{"compound": "out-diffusion of boron at the (111) face of copper", "system": "2.0 B atoms/nm², from the most stable subsurface site within 2.15 Å of the surface to the most stable surface site", "method": "BEEF-vdW + harmonic transition-state theory on rescaled rev-vdW-DF2 geometries and vibrations", "remark": "not checked against measurements", "common logarithm of the first-order rate constant (s⁻¹) at 200 °C": 3.1, "common logarithm of the first-order rate constant (s⁻¹) at 300 °C": 4.8, "common logarithm of the first-order rate constant (s⁻¹) at 400 °C": 6.1}
{"compound": "the gas-phase reaction SiI3OC(CH3)(CHC(CH3)(O)) → CH3CCC(CH3)O + SiI3OH", "method": "transition-state theory on ωB97M-V//PBE0-D3(BJ) with Lindemann falloff", "remark": "this method missed its lab check on main-group rates", "lg(k/s⁻¹) at 300 °C in 100 Pa of N2": -13.6}
{"compound": "gas-phase reaction vtms → Si(CH2)(CH3)(CHCH2) + CH4", "system": "vtms: vinyltrimethylsilane, SiC5H12", "method": "transition-state theory on ωB97M-V//PBE0-D3(BJ) with Lindemann falloff", "remark": "this method missed its lab check on main-group rates", "lg(k/s⁻¹) at 300 °C in 100 Pa of N2": -20.1}
{"compound": "near-surface outward diffusion of atomic H in the Al-terminated Al3Ti(110) slab", "system": "areal density 1.4 H atoms/nm², from the strongest binding site no more than 2.15 Å below the surface to the strongest one on it, ignoring tunnelling", "method": "r²SCAN+rVV10 + harmonic transition-state theory on rescaled rev-vdW-DF2 geometries and vibrations", "remark": "not checked against measurements", "common logarithm of the first-order rate constant (s⁻¹) at 200 °C": 10.1, "common logarithm of the first-order rate constant (s⁻¹) at 300 °C": 10.6, "common logarithm of the first-order rate constant (s⁻¹) at 400 °C": 10.9}
{"compound": "In2O3 in non-crystalline form", "system": "reaction In-O + H2O → In-OH + H-O of one molecule with one In-O bond, for one 2.02 Å In–O bond chosen for its low-energy transition state, attacked In coordinated by 6 O, leaving O by 3 In, In–O–In angles 98° and 138° to that bond", "method": "transition-state theory on r²SCAN+rVV10", "remark": "not checked against measurements; a learned potential made the glass; other bonds change too; may be several orders of magnitude too high; the search is unsure in glasses with a metal; rough, as the saddle's unstable mode wasn't resolved; the attacked bond doesn't fully break; no tunnelling or back reaction", "decadic logarithm of the rate coefficient in s⁻¹ for a molecule in the site neighbouring the bond at 25 °C": 4.7, "common logarithm of the rate per bond in s⁻¹ at sorption equilibrium with 1 bar of gas at 25 °C": 2.5}
{"compound": "gas-phase reaction HiPr-amd → CH3CH(CH3)NHC(CH3)NH + CH3CHCH2", "system": "HiPr-amd: N,N'-diisopropylacetamidine", "method": "transition-state theory on ωB97M(2)//PBE0-D3(BJ) with Lindemann falloff", "remark": "the same calculation in ωB97M-V missed its lab check on main-group rates", "lg(k/s⁻¹) at 300 °C in 100 Pa of N2": -12.1}
{"compound": "amorphous SiBCN with 8% H (modelled as Si28B24N54C8H10)", "system": "reaction Si-N + H2O → Si-OH + H-N of one molecule with one Si-N bond, at one 1.84 Å bond picked for a low transition state, with the attacked Si bonded to 4 N, and the leaving N to 3 Si at angles of 108° and 129° to the bond", "method": "transition-state theory on r²SCAN+rVV10", "remark": "not checked against measurements; the glass is a bond-switching model; this glass's gap and easiest reactions may be those of defects; no tunnelling or back reaction", "decadic logarithm of the rate coefficient in s⁻¹ for a molecule in the site neighbouring the bond at 400 °C": 7.9, "common logarithm of the rate per bond in s⁻¹ at sorption equilibrium with 1 bar of gas at 400 °C": 6.9, "decadic logarithm of the rate coefficient in s⁻¹ for a molecule in the site neighbouring the bond at 900 °C": 9.6, "common logarithm of the rate per bond in s⁻¹ at sorption equilibrium with 1 bar of gas at 900 °C": 6.2}
{"compound": "amorphous TiSi2O6", "system": "reaction Ti-O + H2O → Ti-OH + H-O of one molecule with one Ti-O bond, at one 2.18 Å bond picked for a low transition state and for a low product, with the attacked Ti bonded to 6 O, and the leaving O to 3 Ti at angles of 92° and 98° to the bond", "method": "transition-state theory on r²SCAN+rVV10", "remark": "not checked against measurements; a learned potential made the glass; other bonds change too; the search is unsure in glasses with a metal; no tunnelling or back reaction", "decadic logarithm of the rate coefficient in s⁻¹ for a molecule in the site neighbouring the bond at 400 °C": 9.9, "common logarithm of the rate per bond in s⁻¹ at sorption equilibrium with 1 bar of gas at 400 °C": 9.0, "decadic logarithm of the rate coefficient in s⁻¹ for a molecule in the site neighbouring the bond at 900 °C": 11.3, "common logarithm of the rate per bond in s⁻¹ at sorption equilibrium with 1 bar of gas at 900 °C": 7.2}